Q³ α-cristobalite SiO2(101) surface (4.9 SiOH nm⁻²), band of the bend of OH bonded to Si (the higher in wavenumber of 2 such; one mode per cell) at the reacting site after the step O-H* + HfCp2Cl2 → O-Hf(C5H5)2Cl* + HCl, cell covering 1.6 square nanometres; r²SCAN+rVV10 (remark: not checked against measurements; the product may have lower forms); infrared intensity (per cell, field normal to the surface): 2.5 km/mol